DFT results

GGA-PBEsol gives a neutral Fe vacancy (site 4 of 4) in MgTa3Fe8 (space group P3m1) (36-atom cell, from the pure elements) (remark: doubtful: the cells may be in different spin or electronic states, so their differences needn't come from the stated change) a formation energy E_f of 2.00 eV.
r2SCAN+SOC predicts that a neutral Ru interstitial in La2RuSi (space group R3m) (28-atom cell, from the pure elements) (remark: doubtful: it includes the strain energy of another functional's geometry) has a formation energy E_f of -0.10 eV.
GGA-PBEsol gives a neutral Co-on-Sb antisite (site 2 of 3) in Co4AsSb3 (space group Pmm2) (32-atom cell, from the pure elements) a formation energy E_f of 2.36 eV.
TM predicts that neutral V_Si (site 2 of 3) in AlLa₂Rh₃Si₄ (space group P4̄m2) (30-atom host supercell, chemical potentials taken from the elemental phases) (remark: doubtful: it includes the strain energy of another functional's geometry) has a formation energy E_f of 2.34 eV.
r²SCAN gives neutral V_Y (next to 1 Sn and 5 Te) in SnTe₄Y₅ (space group I4/m) (30-atom host supercell, chemical potentials taken from the elemental phases) a formation energy E_f of 0.99 eV.
r²SCAN gives neutral V_Cr in Cr₃Nb₂Si (space group R3̄m) (24-atom host supercell, chemical potentials taken from the elemental phases) a formation energy E_f of 2.80 eV.
rev-vdW-DF2 gives a neutral Ag interstitial in Na2AgP (space group Cmcm) (32-atom cell, from the pure elements) (remark: doubtful: it includes the strain energy of another functional's geometry) a formation energy E_f of 1.52 eV.
DFT-LDA gives a neutral Ir vacancy in IrRhNiAl3 (space group P3m1) (36-atom cell, from the pure elements) (remark: doubtful: it includes the strain energy of another functional's geometry) a formation energy E_f of 1.70 eV.
GGA-PBEsol gives neutral Cuᵢ in BaF₆GaNa (space group P312) (27-atom host supercell, chemical potentials taken from the elemental phases) a formation energy E_f of 3.13 eV.
r²SCAN predicts that neutral Srᵢ in Se₃Sn₂Sr (space group P3̄m1) (24-atom host supercell, chemical potentials taken from the elemental phases) has a formation energy E_f of -1.18 eV.
vdW-DF-cx predicts that neutral V_K (8-fold site) in As₃K₂ (space group Fmmm) (K-rich limit, 30-atom supercell) (remark: doubtful: it includes the strain energy of another functional's geometry) has a formation energy E_f of 2.07 eV.
PET-OMAD-S (machine-learned potential) predicts that a neutral Pd interstitial in Ba5Pd2Bi (space group Fmmm) (32-atom cell, from the pure elements) has a formation energy E_f of 0.03 eV.
HSE predicts that a neutral Na vacancy in NaHSe (space group Ama2) (24-atom cell, from the pure elements) (remark: doubtful: it includes the strain energy of another functional's geometry) has a formation energy E_f of 3.80 eV.
SOGGA gives neutral V_Cu (14-fold site) in Al₂Cu₃Zn (space group Imma) (24-atom host supercell, chemical potentials taken from the elemental phases) (remark: doubtful: it includes the strain energy of another functional's geometry) a formation energy E_f of 0.44 eV.
r²SCAN predicts that a neutral Nb-on-In antisite in Nb4InSiC2 (space group P-6m2) (32-atom cell, from the pure elements) has a formation energy E_f of 0.77 eV.
MACE-MPA-0 (machine-learned potential) predicts that neutral V_N (next to 6 Ti) in CN₄NbTi₄ (space group I4/mmm) (50-atom host supercell, chemical potentials taken from the elemental phases) has a formation energy E_f of 2.60 eV.
DFT-LDA gives a neutral Mg-on-Ag antisite in MgAgSn (space group F-43m) (24-atom cell, from the pure elements) (remark: doubtful: it includes the strain energy of another functional's geometry) a formation energy E_f of 0.52 eV.
optB88-vdW predicts that neutral S_Mo (site 3 of 3) in a sheet of Mo₃S₁₀Ta₂ (30-atom host supercell, chemical potentials taken from the elemental phases) (remark: doubtful: it includes the strain energy of another functional's geometry) has a formation energy E_f of 4.97 eV.
HSE gives neutral V_Cu in Ba₂CuF₂O₂ (space group I4/mmm) (35-atom host supercell, chemical potentials taken from the elemental phases) (remark: doubtful: it includes the strain energy of another functional's geometry) a formation energy E_f of 1.00 eV.
DFT-LDA predicts that neutral Rbᵢ in CaCl₃Rb (space group R3c) (30-atom host supercell, chemical potentials taken from the elemental phases) (remark: doubtful: it includes the strain energy of another functional's geometry) has a formation energy E_f of 0.97 eV.
PET-OMAD-S (machine-learned potential) predicts that neutral V_Zn in GeIn₂O₆Zn (space group C2/m) (40-atom host supercell, chemical potentials taken from the elemental phases) has a formation energy E_f of 5.02 eV.
PBEsol+D3(BJ) predicts that neutral V_Na in Be₂LiNaP₂ (space group P3̄m1) (54-atom host supercell, chemical potentials taken from the elemental phases) (remark: doubtful: it includes the strain energy of another functional's geometry) has a formation energy E_f of 2.65 eV.
HSE gives neutral V_Ru (site 4 of 4) in Al₅Ru₈Ti₃ (space group I4mm) (32-atom host supercell, chemical potentials taken from the elemental phases) (remark: doubtful: it includes the strain energy of another functional's geometry) a formation energy E_f of 2.16 eV.
GGA-PBEsol predicts that a neutral Zn-on-Mg antisite in MgHgZn2Te4 (space group R3m) (32-atom cell, from the pure elements) has a formation energy E_f of 0.83 eV.